formula & space group & functional & formation energy referenced to the C222 phases of W$_2$MoSi$_6$ and W$_2$MoGe$_6$ [meV per atom] \\
\hline
monoclinic W$_2$MoSiGe$_5$ & C2 & r²SCAN+D3(BJ)-ATM & 18.60 \\